hypochlorous acid (Cmc2_1, No. 36) by r2SCAN+rVV10 -> electric field gradient Vzz at the Cl site 61.10 10²¹ V/m², field-gradient asymmetry (Vxx − Vyy)/Vzz at the Cl nucleus 0.02, pure quadrupole resonance frequency of ³⁵Cl 60.36 MHz, ³⁵Cl NQCC 120.70 MHz
CBrCl3 (R3m, No. 160) by r2SCAN -> electric field gradient Vzz at the Cl site 41.17 10²¹ V/m², field-gradient asymmetry (Vxx − Vyy)/Vzz at the Cl nucleus 0.01, pure quadrupole resonance frequency of ³⁵Cl 40.67 MHz, ³⁵Cl NQCC 81.34 MHz
GaPCl8 (P-4m2, No. 115) by r2SCAN+D4 -> electric field gradient Vzz at the Cl site 32.51 10²¹ V/m², field-gradient asymmetry (Vxx − Vyy)/Vzz at the Cl nucleus 0.03, pure quadrupole resonance frequency of ³⁵Cl 32.11 MHz, ³⁵Cl NQCC 64.22 MHz
nitryl chloride (Pmmn, No. 59) by r2SCAN -> electric field gradient Vzz at the Cl site 44.93 10²¹ V/m², field-gradient asymmetry (Vxx − Vyy)/Vzz at the Cl nucleus 0.14, pure quadrupole resonance frequency of ³⁵Cl 44.53 MHz, ³⁵Cl NQCC 88.76 MHz
rubidium hexachloropalladate(IV) (P-3m1, No. 164) by r2SCAN+rVV10 -> electric field gradient Vzz at the Cl site 27.83 10²¹ V/m², field-gradient asymmetry (Vxx − Vyy)/Vzz at the Cl nucleus 0.08, pure quadrupole resonance frequency of ³⁵Cl 27.52 MHz, ³⁵Cl NQCC 54.98 MHz
BrCl (Cmcm) by r2SCAN+rVV10 -> electric field gradient Vzz at the Cl site -25.99 10²¹ V/m², field-gradient asymmetry (Vxx − Vyy)/Vzz at the Cl nucleus 0.57, pure quadrupole resonance frequency of ³⁵Cl 27.04 MHz, ³⁵Cl NQCC 51.35 MHz
GeBr5Cl (C2) by r2SCAN -> electric field gradient Vzz at the Cl site 51.73 10²¹ V/m², field-gradient asymmetry (Vxx − Vyy)/Vzz at the Cl nucleus 0.01, pure quadrupole resonance frequency of ³⁵Cl 51.09 MHz, ³⁵Cl NQCC 102.19 MHz
CClOF3 (Cm, No. 8) by r2SCAN -> electric field gradient Vzz at the Cl site 66.31 10²¹ V/m², field-gradient asymmetry (Vxx − Vyy)/Vzz at the Cl nucleus 0.02, pure quadrupole resonance frequency of ³⁵Cl 65.50 MHz, ³⁵Cl NQCC 130.99 MHz
AlPBr4Cl4 (P-4m2, No. 115) by r2SCAN+D4 -> electric field gradient Vzz at the Cl site 32.48 10²¹ V/m², field-gradient asymmetry (Vxx − Vyy)/Vzz at the Cl nucleus 0.02, pure quadrupole resonance frequency of ³⁵Cl 32.08 MHz, ³⁵Cl NQCC 64.16 MHz
SnBrCl (Pnma, No. 62) by r2SCAN -> electric field gradient Vzz at the Cl site 5.32 10²¹ V/m², field-gradient asymmetry (Vxx − Vyy)/Vzz at the Cl nucleus 0.37, pure quadrupole resonance frequency of ³⁵Cl 5.38 MHz, ³⁵Cl NQCC 10.51 MHz
S4Cl (Imm2, No. 44) by r2SCAN+rVV10 -> electric field gradient Vzz at the Cl site 48.64 10²¹ V/m², field-gradient asymmetry (Vxx − Vyy)/Vzz at the Cl nucleus 0.04, pure quadrupole resonance frequency of ³⁵Cl 48.06 MHz, ³⁵Cl NQCC 96.09 MHz
phosphonitrile chloride (Cmc2_1, No. 36) by r2SCAN+D4 -> electric field gradient Vzz at the Cl site 28.61 10²¹ V/m², field-gradient asymmetry (Vxx − Vyy)/Vzz at the Cl nucleus 0.05, pure quadrupole resonance frequency of ³⁵Cl 28.27 MHz, ³⁵Cl NQCC 56.52 MHz
N3Cl (Cmc21) by r2SCAN+D4 -> electric field gradient Vzz at the Cl site 54.66 10²¹ V/m², field-gradient asymmetry (Vxx − Vyy)/Vzz at the Cl nucleus 0.02, pure quadrupole resonance frequency of ³⁵Cl 54.00 MHz, ³⁵Cl NQCC 107.99 MHz
CO3Cl2 (Amm2, No. 38) by r2SCAN -> electric field gradient Vzz at the Cl site 61.91 10²¹ V/m², field-gradient asymmetry (Vxx − Vyy)/Vzz at the Cl nucleus 0.06, pure quadrupole resonance frequency of ³⁵Cl 61.19 MHz, ³⁵Cl NQCC 122.31 MHz
gold monochloride (I4_1/amd, No. 141) by r2SCAN -> electric field gradient Vzz at the Cl site -19.43 10²¹ V/m², field-gradient asymmetry (Vxx − Vyy)/Vzz at the Cl nucleus 0.28, pure quadrupole resonance frequency of ³⁵Cl 19.43 MHz, ³⁵Cl NQCC 38.37 MHz
AlOCl (Pmmn) by r2SCAN -> electric field gradient Vzz at the Cl site -9.66 10²¹ V/m², field-gradient asymmetry (Vxx − Vyy)/Vzz at the Cl nucleus 0.18, pure quadrupole resonance frequency of ³⁵Cl 9.59 MHz, ³⁵Cl NQCC 19.08 MHz